* barium zirconate (BaZrO3) (I4/mcm), Te-on-Zr substitution (Te_Zr), on 1 of 8 sublattice sites: DFT (LDA) theoretical widest gap near the Fermi level 1.586 eV, theoretical gap between filled and empty levels 1.586 eV; vs experiment: undoped BaZrO3 (cubic perovskite, Pm-3m): band gap = 5.3 eV